Computed values

crystal & symmetry & case & functional & remark & result \\
\hline
Fe22 O40 Zn7 & Cm & - & r²SCAN+U & - & formation energy -1.7 eV/atom \\
Cu1 I5 P1 & Pnnm & - & r²SCAN+rVV10 & - & net magnetic moment 0.0 μB/atom \\
Cu2 Ir1 O5 Sr2 & C2/c & - & DFT (r2SCAN) & - & formation energy -1.6 eV/atom \\
(1 1 2) Ba1 O4 S1 surface & Cmcm & - & DFT (r2SCAN) & perhaps lowered by a distortion & surface energy 0.4 J/m2 \\
Ba1 Ge1 Ni2 & Pmmn & - & DFT (r2SCAN) & - & shear modulus 25 GPa; Young's modulus 66 GPa \\
O4 V3 & I4$_1$md & - & r²SCAN+U & - & density 4.77 g/cm³; energy above competing phases -10 meV/atom \\
MgCr(CO3)2 & P2/c & - & r²SCAN+U+rVV10 & - & volume 10 Å³/atom \\
(10$\bar{1}$4) Li6 Mn2 N2 O1 S1 surface & R3m & - & DFT (r2SCAN) & - & surface energy 0.5 J/m2 \\
Cs1 I4 In1 & P2$_1$/c & - & HSEsol & - & net magnetic moment 0.0 μB/atom \\
Li8 Na4 S10 Sn3 Te2 & C2 & - & HSEsol & - & formation energy -1.0 eV/atom \\
As1 Se1 V2 & P$\bar{6}$m2 & - & DFT (r2SCAN) & - & shear modulus 62 GPa; Young's modulus 152 GPa \\
Al1 Ge5 & Pmm2 & - & DFT (r2SCAN) & - & net magnetic moment 0.0 μB/atom \\
Fe3 Ge1 Nb1 Sc1 & P6$_3$mc & - & DFT (r2SCAN) & the magnetic order is undecided & net magnetic moment 0.0 μB/atom \\
Fe1 Ga12 Sc4 & Im$\bar{3}$m & - & DFT (r2SCAN) & - & largest atomic moment 2.05 μB; magnetisation 0.07 T; size of the spin polarisation at Fermi level 38 %; lead of parallel spins over the best other order 29 meV per magnetic atom \\
Fe1 Ge2 & P4/mmm & - & DFT-PBEsol & - & bulk modulus 141 GPa \\
Nb4Mn6ZnGa & P-3m1 & double counting: fixed, bands: r2scan, kelvin: 600 & r²SCAN+DMFT at 600 K with a fixed double counting, paramagnetic & - & paramagnet's gap by DMFT 0.0 eV; paramagnet's largest lasting local moment along one axis by DMFT 0.98 μB; largest instantaneous local moment along one axis by DMFT 2.25 μB \\